Simulation summary

[r2SCAN] CaMg4Au5 (P4/mmm): 11 component of the elastic stiffness tensor in Voigt notation = 97.9 GPa, 12 component of the elastic stiffness tensor in Voigt notation = 72.4 GPa, 13 component of the elastic stiffness tensor in Voigt notation = 73.5 GPa, 33 component of the elastic stiffness tensor in Voigt notation = 117 GPa, 44 component of the elastic stiffness tensor in Voigt notation = 44.5 GPa, 66 component of the elastic stiffness tensor in Voigt notation = 50.5 GPa
[r2SCAN] Rh4WTi5 (P4/mmm, tetragonal): 11 component of the elastic stiffness tensor in Voigt notation = 235 GPa, 12 component of the elastic stiffness tensor in Voigt notation = 234 GPa, 13 component of the elastic stiffness tensor in Voigt notation = 141 GPa, 33 component of the elastic stiffness tensor in Voigt notation = 328 GPa, 44 component of the elastic stiffness tensor in Voigt notation = 61.9 GPa, 66 component of the elastic stiffness tensor in Voigt notation = 68.9 GPa
[r2SCAN] PdCaSr2 (Pnma, orthorhombic): 11 component of the elastic stiffness tensor in Voigt notation = 47.4 GPa, 12 component of the elastic stiffness tensor in Voigt notation = 16.1 GPa, 13 component of the elastic stiffness tensor in Voigt notation = 17.2 GPa, 22 component of the elastic stiffness tensor in Voigt notation = 32.8 GPa, 23 component of the elastic stiffness tensor in Voigt notation = 11.6 GPa, 33 component of the elastic stiffness tensor in Voigt notation = 40.5 GPa
[r2SCAN] Pd3Pt2Sb (Cmmm): 44 component of the elastic stiffness tensor in Voigt notation = 72.9 GPa, 55 component of the elastic stiffness tensor in Voigt notation = 43.7 GPa, 66 component of the elastic stiffness tensor in Voigt notation = 77.9 GPa
[r²SCAN+rVV10] SnTiS4 (C2/m, monoclinic): 44 component of the elastic stiffness tensor in Voigt notation = 35.4 GPa, 55 component of the elastic stiffness tensor in Voigt notation = 23.8 GPa, 66 component of the elastic stiffness tensor in Voigt notation = 18.2 GPa, 15 component of the elastic stiffness tensor in Voigt notation = -7.3 GPa, 25 component of the elastic stiffness tensor in Voigt notation = -10.2 GPa, 35 component of the elastic stiffness tensor in Voigt notation = -30.1 GPa
[r2SCAN] Al4Pr3Si6 (P-3m1, trigonal): 11 component of the elastic stiffness tensor in Voigt notation = 139 GPa, 12 component of the elastic stiffness tensor in Voigt notation = 55.5 GPa, 13 component of the elastic stiffness tensor in Voigt notation = 51.9 GPa, 33 component of the elastic stiffness tensor in Voigt notation = 133 GPa, 44 component of the elastic stiffness tensor in Voigt notation = 53.8 GPa, 14 component of the elastic stiffness tensor in Voigt notation = 15.4 GPa
[r2SCAN] Ir2ScY2 (C2/m, monoclinic): 44 component of the elastic stiffness tensor in Voigt notation = 39.9 GPa, 55 component of the elastic stiffness tensor in Voigt notation = 37.9 GPa, 66 component of the elastic stiffness tensor in Voigt notation = 35.2 GPa, 15 component of the elastic stiffness tensor in Voigt notation = 4.3 GPa, 25 component of the elastic stiffness tensor in Voigt notation = -6.1 GPa, 35 component of the elastic stiffness tensor in Voigt notation = -5.3 GPa
[r2SCAN] InZn7Ca2 (P-4m2, tetragonal): 11 component of the elastic stiffness tensor in Voigt notation = 90.7 GPa, 12 component of the elastic stiffness tensor in Voigt notation = 31.4 GPa, 13 component of the elastic stiffness tensor in Voigt notation = 55.5 GPa, 33 component of the elastic stiffness tensor in Voigt notation = 81.2 GPa, 44 component of the elastic stiffness tensor in Voigt notation = 27.7 GPa, 66 component of the elastic stiffness tensor in Voigt notation = 26.3 GPa